DFT results

GFN1-xTB (tight binding) gives C2Si3 [Imma] a cell volume per atom of 13 Å^3/atom.
TASK predicts that AgCu2VSe4 [P-42m] has an electron effective mass m* of 2.02 m_0.
SevenNet-0 (machine-learned potential) predicts that CaLaBiZrO6 [R3] has a formation energy of -2.8 eV/atom.
mBEEF predicts that Hf8FeCoZn2 [I4/mmm] has an average DOS within approximately ±0.4 eV of the Fermi level of 0.637 states/eV per atom, an electron spin polarization in an energy window around EF of -9.31 % and a highest spin magnetic moment among all atomic sites of 1.349 μ_B.
HSE gives Hf3Pd [Pm-3n] (remark: doubtful: it includes the strain energy of another functional's geometry) a formation energy of -0.3 eV/atom.
r²SCAN gives Fe2Pt3Cu2 [C2/m] a cell volume per atom of 14 Å^3/atom.
HSE06+D3 predicts that ZrTiSnS6 [R-3] (R-3 order with 100% unlike pairs) has a mass density of 3.738 g/cm³, an average nearest-neighbor distance ⟨dNN⟩ of 2.461 Å, an a of 6.195 Å and a unit-cell parameter c of 36.10 Å.
GGA-PBEsol gives Hf3PdCoNiAl3 [P-6] a cell volume per atom of 16 Å^3/atom.
HISS predicts that C9H5N [P-1] (at 1 GPa) has a calculated direct gap Eg,dir of 4.201 eV.
r2SCAN+D3(BJ)-ATM gives C6HF5O [Cc] (-2% uniaxial strain along [100]) a strain-induced change in total energy of 0.179 meV/atom and a uniaxial stress (+ tensile, − compressive) of -0.234 GPa.
GGA-PBEsol predicts that TaNbRuCo3 [R3m] (+2.4% biaxial strain in the (11-20) plane, other dimensions held) has a calculated energy band gap of 0.0 eV.
AM05 predicts that CsK2I3 [P-3m1] has a lowest q = 0 optical phonon frequency ν_opt (minus sign if imaginary) of 32.80 cm^-1.
MACE-MPA-0 (machine-learned potential) gives Nb8Ni3Pd [C2/m] a G_VRH of 45.97 GPa, a Young's modulus E in the Hill approximation of 127.5 GPa, a ν_VRH of 0.386, a vL (polycrystal) of 5.296 km s⁻¹, a transverse acoustic velocity vT in polycrystalline form of 2.279 km s⁻¹ and a θD from the mean sound velocity of 304.0 K.
OFR2 predicts that LuNiSi [I41md] (on the lattice of CeNiSi) has an average DOS within approximately ±0.2 eV of the Fermi level of 0.645 states/eV per atom.
SevenNet-l3i5 (machine-learned potential) gives BaSr3Ce2O6 [C2] a cell volume per atom of 18 Å^3/atom.
HSE predicts that CoNi7B4 [Cmm2] (remark: doubtful) has a formation energy of -0.2 eV/atom.
r²SCAN gives Ba2ZnS3 [Pnma] (-0.8% biaxial strain in the (001) plane) an electron effective mass m* of 0.56 m_0.
GGA-PBEsol gives Ba3P2O2Se6 [P-3m1] a cell volume per atom of 27 Å^3/atom.
r2SCAN+rVV10 predicts that MoPt2Se5Te [Cm] has a mass density of 8.023 g/cm³, an average nearest-neighbor distance ⟨dNN⟩ of 2.482 Å, an a of 6.165 Å, a unit-cell parameter b of 11.13 Å, a unit-cell parameter c of 6.420 Å and a ∠(a, c) of the conventional cell of 108.7 deg.
RPA@PBEsol gives LiTi2C [R-3m] (remark: doubtful: it includes the strain energy of another functional's geometry) a formation energy of -0.4 eV/atom.
r2SCANh predicts that Al3Ga3S6TeSe2 [Cm] (+1% biaxial strain in the (001) plane) has a calculated energy band gap of 1.6 eV.
GGA-PBEsol gives SrZnIn3 [I4mm] a formation energy of -0.3 eV/atom.
GGA-PBEsol gives Mn3CoNi4 [P4/mmm] (-3% biaxial strain in the (001) plane) a magnetic moment of 0.8 μ_B/atom.
r2SCAN+rVV10 predicts that InB4P3Sb2 [R3m] (on the lattice of InB4P3As2) has a reflectance at 589 nm of 38.10 %, a refractive index at 589 nm of 2.723, an extinction coefficient κ (λ = 589 nm) of 1.933, a refractive index at 193 nm of 2.593 and an extinction coefficient κ (λ = 193 nm) of 2.997.
MACE-MPA-0 (machine-learned potential) gives W4NiGaS8 [F-43m] a formation energy of -0.6 eV/atom.
r²SCAN gives Na3Ba3As2Bi [P-62m] (at 3 GPa) a cell volume per atom of 30 Å^3/atom.
r2SCAN+rVV10 gives gamma-molybdenum monocarbide (+3.6% shear strain between [0001] and [11-20]) an average DOS within approximately ±0.2 eV of the Fermi level of 0.200 states/eV per atom, an avg. Fermi velocity vF of 5.786 10⁵ m/s, a strain-induced change in total energy of 11.23 meV/atom and a shear stress component of 9.665 GPa.
AK13 gives CTe2 (carbon ditelluride) [P42/mnm] (at 1 GPa) a calculated direct gap Eg,dir of 1.621 eV.
PBE+U gives K2CrAs2O8 [Pba2] a formation energy of -1.9 eV/atom.
r²SCAN predicts that La3AuO6 [P2/m] has a mass density of 7.599 g/cm³, an average nearest-neighbor distance ⟨dNN⟩ of 2.185 Å, an a of 3.988 Å, a unit-cell parameter b of 5.750 Å, a unit-cell parameter c of 6.976 Å and a ∠(a, c) of the conventional cell of 104.2 deg.
r²SCAN gives Sr4Hf3O10 [I4/mmm] (at 15 GPa) an electron effective mass m* of 0.47 m_0.
r²SCAN gives Mg3Y3AgCuZn [P-6] an average DOS within approximately ±0.2 eV of the Fermi level of 0.789 states/eV per atom.